Simulation summary

DD-PBE0 on HSE06 geometries run on 4H-carborundum in P6_3mc, hexagonal, Be–S complex (BeSi–SC), polytype: 4H, defect charge: +1, total spin: 1/2, Si site: hexagonal, C site: quasi-cubic, approx. defect point group: C1 finished: spin population summed over all Be atoms = 0.06 electrons, spin population summed over all C atoms = 0.87 electrons, spin population summed over all S atoms = 0.02 electrons, spin population summed over all Si atoms = 0.05 electrons
PBEsol on HSE06 geometries run on bixbyite diindium trioxide, substitutional Be on the In site (BeIn), +1 charge state, total spin 1, In site with 6 bonds to O averaging 2.19 Å, approximate point group C1 (remark: a lower, rearranged state exists) finished: spin population summed over all Be atoms = 0.00 electrons, spin population summed over all In atoms = -0.04 electrons, spin population summed over all O atoms = 2.04 electrons
DFT-HSE06 run on C in Fd-3m, Be on C's site next to a vacancy of C, charge -1, spin 1/2, about Cs symmetry finished: spin population summed over all Be atoms = -0.02 electrons, spin population summed over all C atoms = 1.02 electrons
DD-PBE0 on HSE06 geometries run on β-gallium sesquioxide in C2/m, monoclinic, substitutional Be on the Ga site (BeGa), q = 0, S = 1/2, 4-fold coordinated Ga site with a mean O–Ga distance of 1.84 Å, approximate Cs symmetry finished: spin population summed over all Be atoms = -0.01 electrons, spin population summed over all Ga atoms = -0.02 electrons, spin population summed over all O atoms = 1.02 electrons